Q: What does r²SCAN+rVV10 give for Nb-site W at the (11-20) 180° domain boundary in R3c LiNbO3 (Y wall, defect charge +1, fractional position (0.5, 0.5, 0.5) in the non-polar parent's rhombohedral cell, areal density one defect per 82 Å²)?
A: The shortest W bond length at the most stable site at the domain wall is 1.81 Å, the q_Bader(W) at the most stable domain-wall site is 3.15 e, the shortest tungsten bond in the energetically preferred domain is 1.82 Å and the net atomic charge of W from Bader analysis, preferred domain is 3.15 e.

Task: estimate the r²SCAN+rVV10 result for substitutional W_Zr defect at the (010) 180° domain wall of Pca2_1 ZrO2 (sign-flipped tetragonal distortion, zero polar-layer shift, Pbca-like at the wall, q = +2, defect at x = 0, y = 0, z = 0 of the nonpolar parent cell, areal density 1/(54 Å²) on the wall).
Answer: shortest W bond length at the most stable site at the domain wall 1.82 Å, q_Bader(W) at the most stable domain-wall site 3.15 e, shortest tungsten bond in the energetically preferred domain 1.82 Å and net atomic charge of W from Bader analysis, preferred domain 3.15 e

Q: What does r²SCAN+rVV10 give for W_Ti at the 180° (100) domain wall in tetragonal PbTiO3 (strained to match SrTiO3 in a and b, defect carrying charge +2 at (0.5, 0.5, 0.5) in units of the non-polar parent's lattice vectors, sheet density of one defect per 65 Å² of wall)?
A: The shortest W bond length at the most stable site at the domain wall is 1.79 Å, the q_Bader(W) at the most stable domain-wall site is 3.11 e, the shortest tungsten bond in the energetically preferred domain is 1.79 Å and the net atomic charge of W from Bader analysis, preferred domain is 3.11 e.